Computed values

When orthorhombic ordered Ti0.5Zr0.5 [Pmmn] is calculated with PBEsol, the V/N is 20 Å3/atom. When orthorhombic intermetallic RhCo2Ni [Pmm2] (-2.4% [010] uniaxial strain) is calculated with PBE, the lattice parameter a is 2.615 Å, the cell length b is 4.035 Å, the c is 4.453 Å, the mass per unit volume is 9.877 g cm⁻³, the mean NN distance is 2.496 Å and the min. Co–1NN distance is 2.481 Å. We ran PBEsol on L10 CoPt [P4/mmm] (spins alternating (100) planes) and found that its mass per unit volume is 16.45 g cm⁻³ and its mean NN distance is 2.610 Å. In experiments on CoPt (phase not stated), the density is 15.74 g/cm³ (annealed, partially ordered). When tetragonal ordered Zr0.5Ti0.5O2 [P-4m2] (pressure: 6 GPa) is calculated with PBE, the V/N is 11 Å3/atom. When orthorhombic intermetallic ZrMoNi11 [Imm2] is calculated with PBE, the lattice parameter a is 4.642 Å, the cell length b is 8.158 Å and the c is 8.227 Å. When tetragonal CuH2N [I-4] (pressure: 2 GPa) is calculated with r2SCAN, the hole conductivity effective mass (directional harmonic mean) is 2.640 mₑ. We ran PBEsol on tetragonal intermetallic Mn2FeCo [P4/mmm] (-1% [001] uniaxial strain) and found that its mean transverse strain ε_trans is 0.377 %. We ran rev-vdW-DF2 on rhombohedral PbBrI [R3m] (+1.2% (0001) biaxial strain) and found that its V/N is 39 Å3/atom. When GaAl5N6 [P-6m2] is calculated with HSE06, the calculated direct gap Eg,dir is 4.069 eV. We ran rev-vdW-DF2 on trigonal In2Ge2O5 [P-3m1] and found that its V/N is 14 Å3/atom. We ran GW (G₀W₀@PBE) on GeSi3 [R3m] (at 2 GPa) and found that its calculated band gap Eg is 1.0 eV. When a sheet of ZnO (+1.5% biaxial strain in its plane) is calculated with rigid-ion Morse (force field), the strain energy Es is 9.231 meV atom⁻¹ and the average in-plane stress (tensile positive) is 2.373 N/m.